Computed values

amorphous SiO2 with 4.1 OH per nm², HfI4 adsorbed on a full inhibitor layer of trimethoxy(propyl)silane (bound by Si(nPr)(OMe)3 + H* → SiC5H13O2* + CH4O; 2.8 per nm²), 1.45 nm² cell, gas at 10 Pa
functional: transition-state theory on HSE06-D3(BJ)//r2SCAN+rVV10
remark: not checked against measurements; one patch of a glass that a learned potential made; the slab has a lower form; with estimated vibrations
log10(θ) at adsorption-desorption equilibrium for the intact molecule, 250 °C, reactions ignored: -8.4